| Formula | Case | Method | Remark | Principal ²⁹Si hyperfine value (smallest in size) [MHz] | Principal ²⁹Si hyperfine value (middle in size) [MHz] | Principal ²⁹Si hyperfine value (largest in size) [MHz] |
|---|---|---|---|---|---|---|
| elemental silicon | Ir at an interstitial site (Ir_{i}), charge 0, spin 1/2, about Cs symmetry, nucleus: Si with 4 Si at 2.35 to 2.37 Å, 3.8 Å from the atom with the most spin, mean of 2 alike | HSE | the isotropic part lacks core polarization | -13.7 | -13.9 | -19.9 |